DFT results

Calculations on gaseous SiF(OMe)⁻ (doublet, anion of: fluoro(methoxo)silicon) with ωB97X-D3(BJ) (remark: the ion is at best metastable) yield a Si-F internuclear distance of 1.698 Å, a Si-O internuclear distance of 1.724 Å and a ∠F–Si–O of 98 °. Calculations on the exchange reaction MoOF4(g) + SiH2Cl2(g) → MoH(O)F3(g) + SiHCl2F(g) with ωB97X-D3(BJ) yield a d(Si–F) of the new bond in the second product of 1.59 Å, a Mayer bond order (MBO) of the newly formed Si–F bond in the second product of 1.15 and a Hirshfeld charge at the Si center of the second product of 0.43 e. With ωB97X-D3(BJ), we obtain for gaseous SiF2ClBr⁺ (doublet, cation of: bromochlorodifluorosilane) a Si(center)–F(ligand) distance of 1.545 Å, a Si-Cl internuclear distance of 2.000 Å, a Si-Br internuclear distance of 2.269 Å, a ∠Br–Si–Cl of 87 °, a ∠Br–Si–F of 110 ° and a ∠Cl–Si–F of 116 °. With B3LYP-D4/C-PCM, we obtain for the second transition state in the aqueous cleavage of the Si-F bond of Si(OH)F2-F by water (helped by HF) (3 further explicit waters, etchant at 1 mol/L, associative path; at this point: H transfer) a Si-F bond distance (bond to the leaving group) of 1.685 Å and a magnitude of the imaginary vibrational frequency of 380 cm-1. With ωB97X-D3(BJ), we obtain for the gas-phase reaction HF + Si(NH2)3 → H + SiF(NH2)3 (second reactant: a molecular model of a K centre, which is a threefold Si with an unpaired electron; surface modeled: silicon nitride) a d(Si–F) of the new bond in the second product of 1.61 Å, a Mayer bond order (MBO) of the newly formed Si–F bond in the second product of 1.09 and a Hirshfeld charge at the Si center of the second product of 0.50 e. Calculations on the gas-phase ligand-exchange TS for AlF3 + SiH2Cl2 → AlHF2 + SiHCl2F (singlet reaction channel) with ωB97X-D3(BJ) yield a r(Si–F) for the bond being formed of 1.87 Å and a Mayer bond order of the forming Si-F bond of 0.54. Calculations on the exchange reaction RhF6(g) + Si2H6(g) → RhHF5(g) + SiH3SiH2F(g) with ωB97X-D3(BJ) yield a d(Si–F) of the new bond in the second product of 1.61 Å, a Mayer bond order (MBO) of the newly formed Si–F bond in the second product of 1.06 and a Hirshfeld charge q(Si) at the reaction site of product 2 of 0.33 e. With B3LYP-D4/C-PCM, we obtain for the second transition state in the aqueous cleavage of the Si-F bond of Si(SiH3)3-F (a cluster model of silicon after a halogen's etch) by OH⁻ (3 further explicit waters, etchant at 1 mol/L, associative path; at this point: Si-F breaks) a Si-F bond distance (bond to the leaving group) of 2.183 Å and a magnitude of the imaginary vibrational frequency of 107 cm-1. With B3LYP-D4/C-PCM, we obtain for the second intermediate in the aqueous cleavage of the Si-F bond of Si(OSiH3)3-F (a cluster model of fluorinated SiO2) by water (helped by NH4⁺) (3 further explicit waters, etchant at 1 mol/L, associative path; at this point: adduct) a Si-F bond distance (bond to the leaving group) of 1.750 Å. Calculations on the transition state of the gas-phase ligand exchange SiF4 + Al(CH3)3 → SiF3CH3 + Al(CH3)2F (singlet path) with ωB97X-D3(BJ) yield a breaking Si–F bond length of 1.66 Å, a MBO(Si–F) for the breaking bond of 0.85, a breaking Al–C bond length of 2.02 Å, a MBO(Al–C) for the breaking bond of 0.78, a r(Si–C) for the bond being formed of 2.43 Å and a Mayer bond order of the forming Si-C bond of 0.41. With B3LYP-D4/C-PCM, we obtain for the second transition state in the aqueous cleavage of the Si-F bond of Si(OH)3-F by water (3 further explicit waters, in pure water, associative path; at this point: Si-F breaks) a Si-F bond distance (bond to the leaving group) of 2.201 Å and a magnitude of the imaginary vibrational frequency of 194 cm-1. With ωB97X-D3(BJ), we obtain for the reactant complex of the gas-phase silylation GaF3 + Si2H6 → Ga(SiH3)F2 + SiH3F (singlet) a r_Si–F (bond formed during the reaction) of 3.08 Å and a Mayer bond order of the Si–F bond formed in the reaction of 0.03. With ωB97X-D3(BJ), we obtain for the activated complex of the bimolecular gas-phase abstraction in which SiF4 and SiH3 react to form SiF3 and SiH3F (on the doublet potential energy surface) a breaking Si–F bond length of 1.83 Å, a MBO(Si–F) for the breaking bond of 0.62, a r(Si–F) for the bond being formed of 1.93 Å and a Mayer bond order of the forming Si-F bond of 0.48. Calculations on the transition state of the gas-phase reaction MoOF4 + Si(OH)3(Si(OH)3) → MoO(Si(OH)3)F3 + SiF(OH)3 (singlet path; second reactant: a molecular model of an oxygen vacancy, which is an Si-Si bond; surface modeled: silica) with ωB97X-V (remark: another of the model's groups binds in the highest saddle, which may lie too low) yield a r(Si–F) for the bond being formed of 1.69 Å and a Mayer bond order of the forming Si-F bond of 0.76. With B3LYP-D4/C-PCM, we obtain for the first transition state in the aqueous cleavage of the Si-F bond of Si(OSiH3)2(OH)-F (a cluster model of fluorinated SiO2) by water (3 further explicit waters, in pure water, associative path; at this point: Si-O forms) a Si-F bond distance (bond to the leaving group) of 1.655 Å, a magnitude of the imaginary vibrational frequency of 132 cm-1, a bond-forming Si–O distance of 2.369 Å and an angle between the incoming and leaving groups at the reaction center of 177 °. With ωB97X-D3(BJ), we obtain for the TS for the gas-phase reaction of MoF6 with SiH(NH2)3 to give MoHF5 and SiF(NH2)3 (singlet path; second reactant: a molecular model of a hydride on nitride; surface modeled: silicon nitride) a r(Si–F) for the bond being formed of 2.25 Å and a Mayer bond order of the forming Si-F bond of 0.21.